Simulation summary

We ran DFT-r2SCAN on the yttrium cobalt iodide Y7CoI12 (R-3, rhombohedral) and found that its formation enthalpy is -1.57 eV per atom.

We ran DFT-PBEsol on the magnesium lead sulfide MgPb6S7 (C2/m, monoclinic) and found that its formation enthalpy is -0.67 eV per atom.

When intermetallic Sr2Au3Ag (Fmmm, orthorhombic) is calculated with TM (remark: doubtful: it includes the strain energy of another functional's geometry), the formation enthalpy is -0.46 eV per atom.

When the barium lanthanum ruthenium antimonide BaLa2Ru6Sb6 (Fmmm, orthorhombic) is calculated with DFT-PBEsol (remark: doubtful: it relaxed to a cell whose proportions differ from the given one's by over 8%), the formation enthalpy is -0.44 eV per atom.

We ran PET-OMat-S (machine-learned potential) on intermetallic Ti2CrRh (P4/mmm, tetragonal) and found that its formation enthalpy is -0.46 eV per atom.

We ran PET-OMat-S+D3(BJ) (machine-learned potential) on Ge2S3Se (Cm, monoclinic) and found that its formation enthalpy is -0.34 eV per atom.

When Y4SeS2 (R-3m, rhombohedral) is calculated with PET-OMat-S (machine-learned potential), the formation enthalpy is -1.67 eV per atom.

We ran rVV10 on the cobalt platinum selenide CoPtSe4 (P1, triclinic) and found that its formation enthalpy is -0.31 eV per atom.

We ran DFT-PBEsol on intermetallic MgYHgTl (F-43m, cubic) and found that its formation enthalpy is -0.44 eV per atom.

When the calcium zirconium oxide Ca2ZrO4 (Pbam, orthorhombic) is calculated with DFT-r2SCAN, the formation enthalpy is -3.50 eV per atom.

When the barium calcium titanium fluoride Ba2CaTi3F18 (Immm, orthorhombic) is calculated with DFT-PBEsol, the formation enthalpy is -3.65 eV per atom.

When TaMo2Se4S2 (Cm, monoclinic) is calculated with r2SCAN+D3(BJ), the formation enthalpy is -0.91 eV per atom.

When intermetallic Ta3MoIr8Co4 (Cm, monoclinic) is calculated with MACE-MPA-0 (machine-learned potential), the formation enthalpy is -0.42 eV per atom.

We ran DFT-r2SCAN on Pd2Ni3GeSi3 (Amm2) and found that its formation enthalpy is -0.34 eV per atom.

When intermetallic MgNi5 (Cmmm, orthorhombic) is calculated with SOGGA (remark: doubtful: it includes the strain energy of another functional's geometry), the formation enthalpy is -0.01 eV per atom.

When BaPbHgO2Br2 (Cm, monoclinic) is calculated with DFT-HSE06, the formation enthalpy is -1.53 eV per atom.